Ni1 O6 Pt1 Sr3 in R-3c, rhombohedral by r2SCAN+U => bulk over shear modulus 1.90, longitudinal sound speed 5.49 km/s, transverse sound speed 3.05 km/s, mean sound speed 3.40 km/s, Debye temperature 425 K, minimum lattice thermal conductivity 1.1 W/(m K)
Co2 La3 Sn4 in C2/m, monoclinic by DFT (r2SCAN) (remark: metallic, and in good metals electrons carry most of the heat) => bulk over shear modulus 1.80, longitudinal sound speed 4.01 km/s, transverse sound speed 2.27 km/s, mean sound speed 2.52 km/s, Debye temperature 254 K, minimum lattice thermal conductivity 0.54 W/(m K)
La2 Zn3 in Cmcm, orthorhombic by DFT (r2SCAN) (remark: metallic, and in good metals electrons carry most of the heat) => bulk over shear modulus 2.50, longitudinal sound speed 3.25 km/s, transverse sound speed 1.66 km/s, mean sound speed 1.86 km/s, Debye temperature 191 K, minimum lattice thermal conductivity 0.44 W/(m K)
Ag3 O7 P2 in Imma, orthorhombic by DFT (r2SCAN) => bulk over shear modulus 3.55, longitudinal sound speed 4.43 km/s, transverse sound speed 2.01 km/s, mean sound speed 2.26 km/s, Debye temperature 278 K, minimum lattice thermal conductivity 0.80 W/(m K)